| compound | method | remark | thermochemical threshold E_th(0 K) [eV] |
|---|---|---|---|
| dissociative electron capture by gaseous ReO₂F₃ to give ReOF₃ + O⁻ | B2GP-PLYP-D3(BJ)//ωB97X-D3(BJ) | not checked against measurements | 4.67 |
| ionizing collision of an electron with a free TaF₂(OH) molecule producing TaF(OH) + F⁺ + 2e | B2GP-PLYP-D3(BJ)//ωB97X-D3(BJ) | not checked against measurements; a ground state's spin is unsure | 24.05 |